Ti2ZrMoS8 (titanium zirconium molybdenum sulfide) (C2/m) / GGA-PBEsol / average of the 6 shortest interatomic distances from the Zr site 2.524 Å
Zr2I3Br3 (Pm) / r2SCAN meta-GGA / calculated electronic band gap 0.00 eV
CoAuCu2Sn4 (P3m1), -2% uniaxial strain along [11-20] / GGA-PBE / mean lateral strain ε_lat 0.704 %
ScSr2TaO6 (Pmm2) / r²SCAN+rVV10 (remark: doubtful) / direction-averaged hole mass m_h (harmonic mean) 1.463 m_e
TaNbO5 (tantalum niobium oxide) (Pm), +1.5% biaxial strain in the (001) plane / GGA-PBEsol / strain energy 8.592 meV per atom / average of the two in-plane principal stresses (tension taken as positive) 6.928 GPa
Al2NP (Amm2) / PBE+D3(BJ) / cell volume per atom 14.2 Å^3/atom
indium nitride / PET-OMat-S+D3(BJ) (machine-learned potential) / bulk modulus K 129 GPa; vs observed: bulk modulus 140 GPa (wurtzite, X-ray)
NbC (P-6m2), on the lattice of NbN / GGA-PBE / electronic DOS in a window of about ±0.2 eV centered on the Fermi energy 0.739 states/eV per atom / mean Fermi speed 4.014 10⁵ m/s